La<sub>2</sub>ScPd<sub>4</sub>Sb<sub>3</sub> (space group #21), point defect Sr<sub>La</sub>, site fraction 1/6 by r²SCAN -> density of states N(E) averaged over approximately E<sub>F</sub> ± 0.4 eV 0.489 states/eV per atom
Ba<sub>2</sub>PtPd, (100)-oriented slab, ca. 11 Å thick, in the ordered crystal's own setting, outermost Pd sites occupied by Rh by r²SCAN -> work function φ 2.44 eV
W<sub>5</sub>Sn (space group #65) by r²SCAN -> formation energy 0.35 eV/atom
SnZnTe<sub>2</sub> (space group #186) by r2SCAN+D3(BJ) -> cell parameter a 4.254 Å, c-axis length 16.91 Å, mass per unit volume 5.505 g/cm^3, average nearest-neighbor distance ⟨d<sub>NN</sub>⟩ 2.699 Å, mean interlayer distance 8.454 Å
In2Ga2P3As (space group Cm), (010) surface, 6.0 Å film by GGA-PBEsol -> specific surface energy 0.66 J m-2
RuO<sub>2</sub> (space group #136), point defect Br<sub>O</sub>, site fraction 1/16 by SevenNet-l3i5 (machine-learned potential) -> energy of substitution 2.94 eV
Ra<sub>2</sub>AsI (space group #166) by HISS -> calculated lowest direct band-gap energy E<sub>dir</sub> 2.078 eV
Mn<sub>3</sub>Si (space group #59), (001) facet, t<sub>film</sub> = 4.2 Å by r²SCAN (remark: doubtful: it includes the strain energy of another functional's geometry) -> specific surface energy 2.05 J m-2
SrAuBi (space group #216), (110) facet, t<sub>film</sub> = 5.0 Å by GGA-PBEsol -> electron affinity χ 2.71 eV
Cd3HgS2SeTe (space group Amm2) by GGA-PBEsol -> formation energy -0.42 eV/atom
NbV4Fe5 (space group P4/mmm), (110) surface, 7.9 Å film by r²SCAN (remark: doubtful) -> magnetic moment per atom 0.31 μB per atom
SrCa<sub>3</sub>Se<sub>4</sub> (space group #74) by HSE -> mass per unit volume 3.958 g/cm^3, average nearest-neighbor distance ⟨d<sub>NN</sub>⟩ 2.974 Å, cell parameter a 6.041 Å, b lattice parameter 6.041 Å, c-axis length 24.09 Å, mean nearest-neighbour (NN) distance of strontium for a coordination number of 6 3.046 Å
Fe5PtPdNi3 (space group Amm2) by EAM (force field) -> min. optical phonon freq. at Γ (imag. as negative) 88.60 1/cm
Y<sub>5</sub>Ag (space group #123), (110) facet, t<sub>film</sub> = 10.0 Å by SOGGA -> work function φ 2.86 eV
VRhSb (space group #216), (110) facet, t<sub>film</sub> = 8.5 Å by r²SCAN -> density of states N(E) averaged over approximately E<sub>F</sub> ± 0.2 eV 0.356 states/eV per atom, spin polarisation near the Fermi level 41.70 %, largest on-site spin moment 2.114 μB
Sc<sub>4</sub>Pd<sub>2</sub>NiZn (space group #166), point defect Ag<sub>Zn</sub>, site fraction 1/4 by MACE-MPA-0 (machine-learned potential) -> energy of substitution 0.19 eV